First-principles data

Compound	Space group	Case	Method	Volume [Å³/atom]
LaPd2Au2Ag	No. 44	-	r²SCAN	19.4
MoNb2AlC2	No. 156	-	PBEsol	12.9
ordered W0.5Mo0.5Ge2	No. 12	-	r2SCAN+SOC	15.1
rubidium silver bismuth chloride	No. 225	-	PET-OMAD-S (machine-learned potential)	30.0
Li2MoBr6	No. 148	-	r2SCAN+rVV10	25.1
MgIrGa	No. 107	+1% biaxial strain parallel to (001)	vdW-DF3-opt2	15.3
In2N	No. 141	-	PET-OMat-S (machine-learned potential)	18.1
AgAuN4Te2	P-1	-0.75% uniaxial strain along [010]	r2SCAN+D3(BJ)	26.1
SnPb4S2Te3	No. 8	-	r2SCAN-L	31.6
Cd3HgTe4	R3m	at 0.5 GPa	HSE06	34.9
NbB3	No. 166	-	optB88-vdW	10.0
V2Al	No. 63	P = 6 GPa	HSE06	13.2
HfPdAgCd	No. 216	-	LAK	19.1
Ba2SrMn2O8	No. 166	-0.75% biaxial strain parallel to (0001)	HSE06	15.0
Sb3GaN2As2	Cmm2	-	rev-vdW-DF2	22.8
ordered Cs0.75Rb1.25S	No. 6	-	LDA	33.6